DFT results

Li2PdRh2O6 [C2/m] by r2SCAN → electron mass 7° off the [101] direction 1.4 m₀, electron effective mass along the b axis 1.6 m₀, electron mass 5° off the [10−1] direction 6.3 m₀
Bi4NiPt [No. 10] by r²SCAN+rVV10 → resistivity–mean free path product along the worst axis 17.4 ×10⁻¹⁶ Ω m²
Cl6CrKV [No. 163] by HSE06 → magnitude of the largest Cr magnetic moment within atomic spheres 2.81 Bohr magnetons, magnitude of the largest V magnetic moment within atomic spheres 2.48 Bohr magnetons
Bi2SeCl2 [C2/m] by r²SCAN shifted to the HSE06 gap + spin-orbit coupling → calculated E_onset − Eg 0.13 eV, E_onset (direct absorption, α = 10/μm) 0.55 eV, α_direct at λ = 589 nm 12 per μm, ideal solar cell efficiency for a 0.5 μm thick absorber with direct absorption only 4.3 %
CuGa2Sc [No. 63] by r2SCAN → average interband contribution to Im(ε) in the 800–2500 nm range 26
AuCl [No. 141] by r²SCAN shifted to the HSE06 gap + spin-orbit coupling → RI at 589 nm (polarization ⊥ c) 2.56, refractive index for 589 nm light polarised parallel to the c-axis 2.70
C14H14N4O2 [No. 2] by r²SCAN+rVV10 → electron effective mass mn* (density of states) 5.8 m₀, effective density of states in the conduction band at 300 K 3.5e+20 cm^-3, energy separation between the two lowest conduction bands 0.06 eV, hole density-of-states effective mass 16 m₀, hole effective density of states (Nv) at 300 K 1.6e+21 cm^-3, ΔE(VB1–VB2) 0.02 eV
Br6K2LiSc [No. 225] by r²SCAN + spin-orbit coupling → valence-band split-off energy 0.28 eV, VB spin splitting 0.00 meV, α (VB spin splitting) 0.00 eV Å, ΔSO (conduction band) 0.029 eV, SOC-induced conduction-band spin splitting 0.00 meV